DFT results

When ZnIrMg (Imma, #74) is calculated with r2SCAN, the shortest Zn–Zn distance is 2.46 Å, the shortest Ir–Zn distance is 2.53 Å and the shortest Mg–Ir distance is 2.87 Å. When Rh4ZrY3 (P4/mmm, #123) is calculated with r2SCAN, the shortest Zr–Rh distance is 2.81 Å and the shortest Y–Rh distance is 2.93 Å. When MnNb2Hf (Immm, #71) is calculated with r2SCAN, the shortest Nb–Mn distance is 2.69 Å and the shortest Hf–Mn distance is 2.76 Å. When Bi2YO4F (P4/mmm, #123) is calculated with r2SCAN, the shortest Bi–O distance is 2.21 Å, the shortest Y–O distance is 2.36 Å and the shortest Bi–F distance is 3.21 Å.